Computed values

Crystal	Space group	System	Theory	Remark	Total (electronic + ionic) dielectric constant	experiment
Au<sub>2</sub>HgCl<sub>3</sub>I	P1, No. 1	-	r²SCAN	-	10	-
HfThCl<sub>8</sub>	I-4m2, No. 119	-	r2SCAN+D3(BJ)-ATM	-	13	-
Mg<sub>3</sub>PI<sub>3</sub>	Pm, No. 6	-	GGA-PBEsol	-	7	-
Sn<sub>4</sub>S<sub>7</sub>O	P1, No. 1	-	GGA-PBEsol	-	11	-
InGaY2N4	R3m	-	GGA-PBEsol	doubtful	14	-
La<sub>3</sub>Tl<sub>3</sub>S<sub>3</sub>TeSe<sub>2</sub>	Cm, No. 8	-	r²SCAN	-	21	-
In3AlP3As	Amm2	-1.2% biaxial strain in the (010) plane	r²SCAN	-	12	-
YRhF6	R-3	-	r²SCAN	-	6	-
YLuO4	C2/m	-	r²SCAN	-	11	-
calcium titanium oxide	R-3, No. 148	-	r²SCAN	-	18	CaTiO3 (Pnma): static permittivity = 170 (ceramic, approximate)
ordered Mg<sub>0.5</sub>Zn<sub>0.5</sub>S<sub>0.5</sub>Se<sub>0.5</sub>	P-4m2, No. 115	+3% (001) biaxial strain, out-of-plane dimension fixed	r²SCAN	-	9	-
BeZnCdTe3	Cc	-	GGA-PBEsol	-	11	-
YAgOS	R-3m, No. 166	-	GGA-PBEsol	doubtful	15	-
ordered In<sub>0.2</sub>Al<sub>0.8</sub>P	Imm2, No. 44	under +2.25% shear between [100] and [001]	r²SCAN	-	10	-
calcium fluorotitanate	Fm-3m, No. 225	uniaxial strain ∥ [110]: +2%	GGA-PBEsol	-	7	-
ordered CaC<sub>2</sub>N<sub>2</sub>Se<sub>0.5</sub>S<sub>1.5</sub>	P1, No. 1	-	GGA-PBEsol	-	8	-
MgAl<sub>2</sub>Se<sub>3</sub>S	Cm, No. 8	-	GGA-PBEsol	-	8	-
ordered K<sub>0.25</sub>Na<sub>0.25</sub>Li<sub>0.5</sub>BeP	C2/m, No. 12	-	GGA-PBEsol	-	15	-
K4O6SSe	P3m1, trigonal	-2% biaxial strain parallel to (0001)	GGA-PBEsol	-	9	-
LiYTe<sub>2</sub>	I4<sub>1</sub>/amd, No. 141	-	r2SCAN+D3(BJ)-ATM	doubtful	20	-
Li<sub>2</sub>SrI<sub>4</sub>	C2/m, No. 12	-	GGA-PBEsol	-	6	-
Ga3Al4N7	R3m	-	GGA-PBEsol	-	9	-
niobium oxide phosphate	P4/nmm, No. 129	-	r²SCAN	-	11	-
Lu<sub>2</sub>BiSbO<sub>6</sub>	R3, No. 146	+1% (0001) biaxial strain, out-of-plane dimension fixed	r²SCAN	doubtful	9	-
Ba<sub>2</sub>LaNbO<sub>6</sub>	R-3, No. 148	(0001) plane strained biaxially by -1.6%	r²SCAN	-	81	unstrained Ba2LaNbO6 (phase not stated): static permittivity = 37.4 (ceramic, at 7.2 GHz)
RbTlPb<sub>2</sub>Cl<sub>6</sub>	R3, No. 146	-	GGA-PBEsol	-	17	-
Ca4SrO5	I4/m	-	GGA-PBEsol	-	18	-
In2MgSeSTe2	P1	-	r²SCAN	-	10	-
ordered ZnS<sub>0.75</sub>Se<sub>0.25</sub>	P-4m2, No. 115	P = 16 GPa	GGA-PBEsol	-	8	-
BaCdO2	Pnma, orthorhombic	in the unit cell of SrCdO2	GGA-PBEsol	-	14	-
Mg<sub>2</sub>InPN<sub>4</sub>	Pmn2<sub>1</sub>, No. 31	-	GGA-PBEsol	-	10	-
ordered Mg<sub>0.5</sub>Zn<sub>0.5</sub>Se<sub>0.25</sub>Te<sub>0.75</sub>	Cm, No. 8	-	GGA-PBEsol	doubtful	10	-